Computed values

Crystal & Space group & Case & Method & Result \\
\hline
Sc₂Y₃Sb₃ & P6₃/mcm & Lu_Y center, on 1 of 12 sublattice sites & r²SCAN & density of states within about 0.4 eV of the Fermi level 0.757 states/eV per atom \\
Pd₂Sr₃As₃ & Cmcm & - & MS1 & density of states within about 0.4 eV of the Fermi level 0.354 states/eV per atom \\
Mn₂LaSr₂O₇ & I4mm & Va_O⁰ center (site 4 of 5), simulation box of 48 atoms & GGA-PBEsol & density of states within about 0.4 eV of the Fermi level 0.194 states/eV per atom; spin polarisation near the Fermi level 8.99 %; net spin moment of the cell 29.32 μB; largest spin moment on one atom 3.103 μB \\
AuCo₂Te₄ & I4₁/amd & - & r2SCAN+SOC & density of states within about 0.4 eV of the Fermi level 0.327 states/eV per atom \\
Ir₇Mo & Fm3̄m & - & SCAN & density of states within about 0.4 eV of the Fermi level 0.709 states/eV per atom \\
GaFe₁₂Ge₃ & Imm2 & - & GGA-PBEsol & density of states within about 0.4 eV of the Fermi level 0.826 states/eV per atom; spin polarisation near the Fermi level -17.02 %; largest spin moment on one atom 2.096 μB; energy of mixing from Fe3Ge and Fe3Ga in the P63/mmc structure -3.837 meV/atom \\
Sn₂Ir & Fm3̄m & Cr_Sn center, on 1 of 16 sublattice sites & r2SCAN+rVV10 & density of states within about 0.4 eV of the Fermi level 0.416 states/eV per atom; spin polarisation near the Fermi level 5.37 %; net spin moment of the cell 2.576 μB; largest spin moment on one atom 3.366 μB \\
MoTi₄C₄N & R3̄m & S_N center, on 1 of 4 sublattice sites & HSE12 & density of states within about 0.4 eV of the Fermi level 0.259 states/eV per atom \\
ordered HfSe₁.₄Te₀.₆ & P3m1 & Va_Te⁰ center (site 3 of 3), simulation box of 45 atoms & HSE06+D3(BJ) & density of states within about 0.4 eV of the Fermi level 0.245 states/eV per atom \\
Ti2TaNbC2 & P3m1 & neutral C vacancy (next to 3 Nb and 3 Ta), 48-atom cell & HSEsol & density of states within about 0.4 eV of the Fermi level 0.518 states/eV per atom \\
Nb₄LaLi₃O₁₂ & Im3̄ & - & r2SCAN+SOC & density of states within about 0.4 eV of the Fermi level 0.197 states/eV per atom \\
InZr₃C & C2/m & - & HSE & density of states within about 0.4 eV of the Fermi level 0.355 states/eV per atom \\